LaPS (#62), electrons as charge carriers | r2SCAN+SOC (remark: The undoped crystal's own electrons and holes change the coefficient by 10 μV/K or more up to 10¹⁸ per cm³ at 600 K and up to 10¹⁹ at 900 K, and the second set's often at heavier doping and lower temperature too. Those values hang on the gap, and on giving electrons and holes the same relaxation time. r2SCAN usually makes a gap too narrow. HSE06 gives these bands a gap of 0.73 eV) | highest power factor over relaxation time (with a coefficient of at least 100 microvolt per K, 300 K): 2.5 ×10¹⁰ W/(m K² s) | highest power factor over relaxation time (with a coefficient of at least 100 microvolt per K, 600 K): 8.5 ×10¹⁰ W/(m K² s) | highest power factor over relaxation time (with a coefficient of at least 100 microvolt per K, 900 K): 27 ×10¹⁰ W/(m K² s)
Ca2NH (#227), electrons as charge carriers | HSE06+SOC | highest power factor over relaxation time (300 K): 4.9 ×10¹⁰ W/(m K² s) | highest power factor over relaxation time (600 K): 16 ×10¹⁰ W/(m K² s) | highest power factor over relaxation time (900 K): 27 ×10¹⁰ W/(m K² s)
Y3Mg2Sb3O14 (#166), holes | r2SCAN+SOC | highest power factor over relaxation time (300 K): 31 ×10¹⁰ W/(m K² s) | highest power factor over relaxation time (600 K): 40 ×10¹⁰ W/(m K² s) | highest power factor over relaxation time (900 K): 40 ×10¹⁰ W/(m K² s)
Ba2LaNbO6 (#12), electrons as charge carriers | r2SCAN+SOC | highest power factor over relaxation time (with a coefficient of at least 100 microvolt per K, 300 K): 18 ×10¹⁰ W/(m K² s)
Sr6SeS5 (#12), holes | HSE06+SOC | highest power factor over relaxation time (300 K): 7.9 ×10¹⁰ W/(m K² s) | highest power factor over relaxation time (600 K): 25 ×10¹⁰ W/(m K² s) | highest power factor over relaxation time (900 K): 40 ×10¹⁰ W/(m K² s)
thortveitite-type Cd2V2O7, holes | HSE06+SOC | highest power factor over relaxation time (300 K): 13 ×10¹⁰ W/(m K² s) | highest power factor over relaxation time (600 K): 30 ×10¹⁰ W/(m K² s) | highest power factor over relaxation time (900 K): 36 ×10¹⁰ W/(m K² s)
Li8SiO6 (#185), holes | r2SCAN+SOC (remark: The holes are so heavy that they may hop rather than move in bands, which the calculation assumes) | highest power factor over relaxation time (300 K): 14 ×10¹⁰ W/(m K² s) | highest power factor over relaxation time (600 K): 17 ×10¹⁰ W/(m K² s) | highest power factor over relaxation time (900 K): 17 ×10¹⁰ W/(m K² s)
SrAl4O7 (#15), holes | HSE06+SOC | highest power factor over relaxation time (300 K): 15 ×10¹⁰ W/(m K² s) | highest power factor over relaxation time (600 K): 20 ×10¹⁰ W/(m K² s) | highest power factor over relaxation time (900 K): 23 ×10¹⁰ W/(m K² s)
BaSrAs2 (P-62m), holes | r2SCAN+SOC (remark: The undoped crystal's own electrons and holes change the coefficient by 10 μV/K or more up to 10¹⁸ per cm³ at 600 K and up to 10¹⁹ at 900 K, and the second set's often at heavier doping and lower temperature too. Those values, of which some even have their sign reversed, hang on the gap, and on giving electrons and holes the same relaxation time. r2SCAN usually makes a gap too narrow. HSE06 gives these bands a gap of 0.82 eV) | highest power factor over relaxation time (with a coefficient of at least 100 microvolt per K, 300 K): 3.5 ×10¹⁰ W/(m K² s)
AgPdAuF6 (P42nm), electrons | r2SCAN+SOC (remark: The undoped crystal's own electrons and holes change the coefficient by 10 μV/K or more up to 10¹⁹ per cm³ at 600 K and up to 10²⁰ at 900 K, and the second set's often at heavier doping and lower temperature too. Those values hang on the gap, and on giving electrons and holes the same relaxation time. r2SCAN usually makes a gap too narrow. HSE06 gives these bands a gap of 1.04 eV) | highest power factor over relaxation time (300 K): 10 ×10¹⁰ W/(m K² s) | highest power factor over relaxation time (600 K): 22 ×10¹⁰ W/(m K² s) | highest power factor over relaxation time (900 K): 31 ×10¹⁰ W/(m K² s)
Ba3Sb2O (#55), electrons as charge carriers | r2SCAN+SOC (remark: The undoped crystal's own electrons and holes change the coefficient by 10 μV/K or more up to 10¹⁸ per cm³ at 600 K and up to 10¹⁹ at 900 K, and the second set's often at heavier doping and lower temperature too. Those values hang on the gap, and on giving electrons and holes the same relaxation time. r2SCAN usually makes a gap too narrow. HSE06 gives these bands a gap of 0.90 eV) | highest power factor over relaxation time (300 K): 11 ×10¹⁰ W/(m K² s) | highest power factor over relaxation time (600 K): 23 ×10¹⁰ W/(m K² s) | highest power factor over relaxation time (900 K): 29 ×10¹⁰ W/(m K² s)
RbY2CuS4 (Cmcm), holes | r2SCAN+SOC (remark: The undoped crystal's own electrons and holes change the coefficient by 10 μV/K or more up to 10¹⁸ per cm³ at 900 K, and the second set's often at heavier doping and lower temperature too. Those values hang on the gap, and on giving electrons and holes the same relaxation time. r2SCAN usually makes a gap too narrow. HSE06 gives these bands a gap of 1.98 eV) | highest power factor over relaxation time (300 K): 7.2 ×10¹⁰ W/(m K² s) | highest power factor over relaxation time (600 K): 23 ×10¹⁰ W/(m K² s) | highest power factor over relaxation time (900 K): 35 ×10¹⁰ W/(m K² s)
CuPtRhS4 (#74), electrons as charge carriers | HSE06+SOC | highest power factor over relaxation time (300 K): 14 ×10¹⁰ W/(m K² s) | highest power factor over relaxation time (600 K): 39 ×10¹⁰ W/(m K² s) | highest power factor over relaxation time (900 K): 67 ×10¹⁰ W/(m K² s)
ZnScRhO4 (#74), electrons as charge carriers | r2SCAN+SOC | highest power factor over relaxation time (300 K): 10 ×10¹⁰ W/(m K² s) | highest power factor over relaxation time (600 K): 30 ×10¹⁰ W/(m K² s) | highest power factor over relaxation time (900 K): 50 ×10¹⁰ W/(m K² s)
YInO3 (#167), electrons as charge carriers | r2SCAN+SOC | highest power factor over relaxation time (300 K): 2.8 ×10¹⁰ W/(m K² s) | highest power factor over relaxation time (600 K): 7.8 ×10¹⁰ W/(m K² s) | highest power factor over relaxation time (900 K): 14 ×10¹⁰ W/(m K² s)
AgSn2TeS3 (#166), electrons as charge carriers | r2SCAN+SOC (remark: The undoped crystal's own electrons and holes change the coefficient by 10 μV/K or more up to 10¹⁹ per cm³ at 300 K, up to 10²⁰ at 600 K and up to 10²⁰ at 900 K, and the second set's often at heavier doping and lower temperature too. Those values hang on the gap, and on giving electrons and holes the same relaxation time. r2SCAN usually makes a gap too narrow. HSE06 gives these bands a gap of 0.49 eV) | highest power factor over relaxation time (300 K): 12 ×10¹⁰ W/(m K² s) | highest power factor over relaxation time (600 K): 27 ×10¹⁰ W/(m K² s) | highest power factor over relaxation time (900 K): 41 ×10¹⁰ W/(m K² s)
ordered MgTe0.5Se0.5 (#8), electrons as charge carriers | r2SCAN+SOC | highest power factor over relaxation time (300 K): 5.2 ×10¹⁰ W/(m K² s) | highest power factor over relaxation time (600 K): 17 ×10¹⁰ W/(m K² s) | highest power factor over relaxation time (900 K): 32 ×10¹⁰ W/(m K² s)
Mg3In2Se6 (#146), electrons as charge carriers | r2SCAN+SOC | highest power factor over relaxation time (300 K): 1.8 ×10¹⁰ W/(m K² s) | highest power factor over relaxation time (600 K): 4.9 ×10¹⁰ W/(m K² s) | highest power factor over relaxation time (900 K): 8.6 ×10¹⁰ W/(m K² s)
SrBr2·H2O (Pnma), holes | r2SCAN+SOC | highest power factor over relaxation time (300 K): 4.7 ×10¹⁰ W/(m K² s) | highest power factor over relaxation time (600 K): 10 ×10¹⁰ W/(m K² s) | highest power factor over relaxation time (900 K): 15 ×10¹⁰ W/(m K² s)
Tl2SiSe3 (#2), electrons as charge carriers | HSE06+SOC | highest power factor over relaxation time (300 K): 20 ×10¹⁰ W/(m K² s) | highest power factor over relaxation time (600 K): 41 ×10¹⁰ W/(m K² s) | highest power factor over relaxation time (900 K): 50 ×10¹⁰ W/(m K² s)
LiNdGe (P-62m), electrons | HSE06 hybrid DFT | highest power factor over relaxation time (300 K): 5.7 ×10¹⁰ W/(m K² s) | highest power factor over relaxation time (600 K): 10 ×10¹⁰ W/(m K² s) | highest power factor over relaxation time (900 K): 14 ×10¹⁰ W/(m K² s)
TlIO3 (#160), electrons as charge carriers | r2SCAN+SOC | highest power factor over relaxation time (300 K): 2.8 ×10¹⁰ W/(m K² s) | highest power factor over relaxation time (600 K): 10 ×10¹⁰ W/(m K² s) | highest power factor over relaxation time (900 K): 23 ×10¹⁰ W/(m K² s)
ZrTi2Ni4Sb4 (#121), electrons as charge carriers | HSE06+SOC | highest power factor over relaxation time (300 K): 11 ×10¹⁰ W/(m K² s) | highest power factor over relaxation time (600 K): 31 ×10¹⁰ W/(m K² s) | highest power factor over relaxation time (900 K): 56 ×10¹⁰ W/(m K² s)
NaHF2 (#140), holes | r2SCAN+SOC | highest power factor over relaxation time (300 K): 41 ×10¹⁰ W/(m K² s) | highest power factor over relaxation time (600 K): 69 ×10¹⁰ W/(m K² s) | highest power factor over relaxation time (900 K): 79 ×10¹⁰ W/(m K² s)
CaZn(AsO4)F (#15), holes | HSE06+SOC | highest power factor over relaxation time (300 K): 16 ×10¹⁰ W/(m K² s) | highest power factor over relaxation time (600 K): 28 ×10¹⁰ W/(m K² s) | highest power factor over relaxation time (900 K): 31 ×10¹⁰ W/(m K² s)
monazite-type CaSO4 (P21/c), electrons | r2SCAN+SOC | highest power factor over relaxation time (300 K): 2.9 ×10¹⁰ W/(m K² s) | highest power factor over relaxation time (600 K): 8.4 ×10¹⁰ W/(m K² s) | highest power factor over relaxation time (900 K): 14 ×10¹⁰ W/(m K² s)
LaZnSbO (#129), electrons as charge carriers | HSE06+SOC | highest power factor over relaxation time (300 K): 3.7 ×10¹⁰ W/(m K² s) | highest power factor over relaxation time (600 K): 9.5 ×10¹⁰ W/(m K² s) | highest power factor over relaxation time (900 K): 15 ×10¹⁰ W/(m K² s)
Bi3NbO7 (C2221), holes | HSE06+SOC | highest power factor over relaxation time (300 K): 15 ×10¹⁰ W/(m K² s) | highest power factor over relaxation time (600 K): 20 ×10¹⁰ W/(m K² s) | highest power factor over relaxation time (900 K): 21 ×10¹⁰ W/(m K² s)
Pb2Sb2O7 (Ima2), holes | r2SCAN+SOC | highest power factor over relaxation time (300 K): 12 ×10¹⁰ W/(m K² s) | highest power factor over relaxation time (600 K): 16 ×10¹⁰ W/(m K² s) | highest power factor over relaxation time (900 K): 16 ×10¹⁰ W/(m K² s)
Ti2Ni2AlSb (I-42d), holes | r2SCAN+SOC (remark: The undoped crystal's own electrons and holes change the coefficient by 10 μV/K or more up to 10¹⁹ per cm³ at 600 K and up to 10²⁰ at 900 K, and the second set's often at heavier doping and lower temperature too. Those values, of which some even have their sign reversed, hang on the gap, and on giving electrons and holes the same relaxation time. HSE06 gives these bands a gap of 0.79 eV) | highest power factor over relaxation time (300 K): 30 ×10¹⁰ W/(m K² s) | highest power factor over relaxation time (600 K): 40 ×10¹⁰ W/(m K² s) | highest power factor over relaxation time (900 K): 40 ×10¹⁰ W/(m K² s)
Ba2Pd(AsO4)2 (#12), holes | HSE06+SOC (remark: The holes are so heavy that they may hop rather than move in bands, which the calculation assumes) | highest power factor over relaxation time (300 K): 10 ×10¹⁰ W/(m K² s) | highest power factor over relaxation time (600 K): 12 ×10¹⁰ W/(m K² s) | highest power factor over relaxation time (900 K): 11 ×10¹⁰ W/(m K² s)
AgGaP2S6 (#5), electrons as charge carriers | HSE06+SOC | highest power factor over relaxation time (300 K): 4.8 ×10¹⁰ W/(m K² s) | highest power factor over relaxation time (600 K): 9.8 ×10¹⁰ W/(m K² s) | highest power factor over relaxation time (900 K): 14 ×10¹⁰ W/(m K² s)